DFT results

Calculations on the (110) surface of CaBi in P4/mmm (5.2 Å film) with r2SCAN+D3(BJ) yield a vacuum work function of 3.88 eV.
With r2SCAN+rVV10, we obtain for a neutral Sc interstitial in CsScS2 in R-3m (28-atom cell, from the pure elements) a formation enthalpy of 2.15 eV.
With LDA, we obtain for Bi_Ca in CaMnF5 in C2/c, monoclinic (1 out of 4) (remark: not the ground state) a net μ_spin per cell of 17 Bohr magnetons and a highest spin moment of any atom of 4.137 Bohr magnetons.
Calculations on Vac_N[0] in Sr3RhN3 in P63/m, hexagonal (vs. pure elements, 28 atoms/cell) with SevenNet-l3i5 (machine-learned potential) yield a formation enthalpy of 0.95 eV.